Computed values

MgZn₃Hg₂TeSSe₄ [Cm, No. 8], (2+2) SL
functional: HSE06 hybrid DFT
average distance from S to its 4 nearest neighbors: 2.488 angstrom
average distance from Te to its 4 nearest neighbors: 2.700 angstrom

Cu₂CdGeSe₂S₂ [Fmm2, No. 42], (1+1) SL
functional: HSE06 hybrid DFT
average distance from S to its 4 nearest neighbors: 2.369 angstrom